Simulation summary

Calculations on a hydrogen interstitial defect in TaWTcC2N in Amm2, no. 38 with DFT-r2SCAN yield a binding energy of one added H atom of -0.86 eV, a volume that one added H atom takes up of 2.4 Å³ and a change of the cell's net moment with one H atom added of 0.00 μB.
Calculations on interstitial H in SrMg15O16 in Im-3m with DFT-r2SCAN yield a binding energy of one added H atom of -3.40 eV, a volume that one added H atom takes up of 5.7 Å³ and a change of the cell's net moment with one H atom added of 1 μB.
Calculations on a hydrogen interstitial defect in Hf2GeSi3 in I-4m2, no. 119 with DFT-r2SCAN yield a binding energy of one added H atom of -1.16 eV, a volume that one added H atom takes up of 3.9 Å³ and a change of the cell's net moment with one H atom added of 0.00 μB.
With r2SCAN+rVV10, we obtain for a hydrogen interstitial defect in Er4SbAs3 in Pm-3m, no. 221 (remark: in a cell of 8 atoms) a binding energy of one added H atom of -1.07 eV and a volume that one added H atom takes up of 1.5 Å³.
Calculations on interstitial H in Sc3ZrC3 in I4132 with DFT-r2SCAN yield a binding energy of one added H atom of 1.32 eV, a volume that one added H atom takes up of -2.3 Å³ and a change of the cell's net moment with one H atom added of -0.99 μB.
Calculations on a hydrogen interstitial defect in InAl4N5 in I-4, no. 82 with DFT-r2SCAN (remark: may include the filling of a band) yield a binding energy of one added H atom of -2.61 eV.
Calculations on interstitial H in Ba12Pd23B in P3m1 with DFT-r2SCAN yield a binding energy of one added H atom of 0.43 eV, a volume that one added H atom takes up of 4.3 Å³ and a change of the cell's net moment with one H atom added of 0.00 μB.
Calculations on a hydrogen interstitial defect in WReSi4 in Cmmm, no. 65 with DFT-r2SCAN yield a binding energy of one added H atom of -2.26 eV, a volume that one added H atom takes up of 3.7 Å³ and a change of the cell's net moment with one H atom added of 0.00 μB.
With DFT-r2SCAN, we obtain for interstitial H in CaSn2Sb2 in R-3m (remark: in a cell of 15 atoms) a binding energy of one added H atom of -0.86 eV and a volume that one added H atom takes up of 4.4 Å³.
Calculations on a hydrogen interstitial defect in IrPtAlSi3 in R3m, no. 160 with DFT-r2SCAN yield a binding energy of one added H atom of -0.80 eV, a volume that one added H atom takes up of 3.0 Å³ and a change of the cell's net moment with one H atom added of 0.00 μB.
Calculations on a hydrogen interstitial defect in Ti4VN5 in P63/mmc, no. 194 with DFT-r2SCAN yield a binding energy of one added H atom of -1.55 eV, a volume that one added H atom takes up of 2.9 Å³ and a change of the cell's net moment with one H atom added of 1.12 μB.
With DFT-r2SCAN, we obtain for a hydrogen interstitial defect in Dy6Ni16Si7 in Fm-3m, no. 225 (remark: 4f moments left out) a binding energy of one added H atom of 1.38 eV, a volume that one added H atom takes up of -0.9 Å³ and a change of the cell's net moment with one H atom added of 0.00 μB.
Calculations on a hydrogen interstitial defect in NaZn13-type LaCu13 with DFT-r2SCAN (remark: in a cell of 28 atoms) yield a binding energy of one added H atom of -0.01 eV and a volume that one added H atom takes up of 1.5 Å³.
Calculations on a hydrogen interstitial defect in Ca6Cu16Al7 in Fm-3m, no. 225 with DFT-r2SCAN yield a binding energy of one added H atom of 1.23 eV, a volume that one added H atom takes up of -6.4 Å³ and a change of the cell's net moment with one H atom added of 0.00 μB.
With DFT-r2SCAN, we obtain for a hydrogen interstitial defect in ZrTa2C3 in P63/mmc, no. 194 a binding energy of one added H atom of -1.14 eV, a volume that one added H atom takes up of 1.8 Å³ and a change of the cell's net moment with one H atom added of 0.00 μB.
With DFT-r2SCAN, we obtain for a hydrogen interstitial defect in Sc2Pd3Ga in P-3m1, no. 164 a binding energy of one added H atom of 0.24 eV, a volume that one added H atom takes up of 2.7 Å³ and a change of the cell's net moment with one H atom added of 0.00 μB.
Calculations on a hydrogen interstitial defect in Ir4Zn2GaSi in R-3m, no. 166 with DFT-r2SCAN yield a binding energy of one added H atom of -1.20 eV, a volume that one added H atom takes up of 4.5 Å³ and a change of the cell's net moment with one H atom added of 0.00 μB.
With DFT-r2SCAN, we obtain for interstitial H in NdMg5Ni in Cmcm (remark: 4f moments left out) a binding energy of one added H atom of 0.45 eV, a volume that one added H atom takes up of 2.1 Å³ and a change of the cell's net moment with one H atom added of 0.00 μB.
With DFT-r2SCAN, we obtain for a hydrogen interstitial defect in ScAlO3 perovskite a binding energy of one added H atom of -3.59 eV, a volume that one added H atom takes up of 3.0 Å³ and a change of the cell's net moment with one H atom added of 1 μB.
Calculations on a hydrogen interstitial defect in CoRh3 in Pm-3m, no. 221 with DFT-r2SCAN yield a binding energy of one added H atom of -0.18 eV, a volume that one added H atom takes up of 2.3 Å³, a change of the cell's net moment with one H atom added of -0.23 μB and a net moment lost on adding one H atom of 0.23 μB.
Calculations on a hydrogen interstitial defect in SmPtAl in Pnma, no. 62 with DFT-r2SCAN (remark: 4f moments left out) yield a binding energy of one added H atom of 0.16 eV, a volume that one added H atom takes up of 3.2 Å³ and a change of the cell's net moment with one H atom added of 0.00 μB.
With r2SCAN+rVV10, we obtain for a hydrogen interstitial defect in ScCr5Te9 in P-3, no. 147 a binding energy of one added H atom of -0.88 eV, a volume that one added H atom takes up of 6.5 Å³ and a change of the cell's net moment with one H atom added of 0.85 μB.
With DFT-r2SCAN, we obtain for a hydrogen interstitial defect in CoB in Pnma, no. 62 a binding energy of one added H atom of -1.25 eV, a volume that one added H atom takes up of 2.6 Å³ and a change of the cell's net moment with one H atom added of 0.00 μB.
With DFT-r2SCAN, we obtain for a hydrogen interstitial defect in Th10Pt8Sn5 in P4/mbm, no. 127 a binding energy of one added H atom of 0.62 eV, a volume that one added H atom takes up of 0.0 Å³ and a change of the cell's net moment with one H atom added of 0.00 μB.